## Zr2AuAg [P4/mmm]
PET-OMat-S (machine-learned potential) results
mean atomic volume: 19.9 A^3/atom

## (100)-oriented Fe3C-type Pt₃Si surface, 8.3 Å film
HSEsol results
near-Fermi-level density of states (DOS, window half-width ≈ 0.2 eV): 0.297 states/eV per atom

## Ba2Zn4InGe3 [P-4m2], neutral Zn vacancy (site 1 of 3), 30-atom cell
DFT-PBEsol results
near-Fermi-level density of states (DOS, window half-width ≈ 0.4 eV): 0.338 states/eV per atom

## rhombohedral Cl6 In1 Na3 [R3̄]
DD-RSH-CAM results
theoretical largest energy gap near the Fermi level: 7.118 eV
theoretical energy of the lowest unoccupied state relative to the highest occupied state: 7.118 eV